Simulation summary

PBEsol gives Cd2ZnS2Se in #44 ((010) in-plane biaxial strain of -0.8%) a volume of 23.6 Å³ per atom.
PBE predicts that PtPdNi2Si4 in #6 ([010] axis strained uniaxially by +0.75%) has a volume of 13.8 Å³ per atom.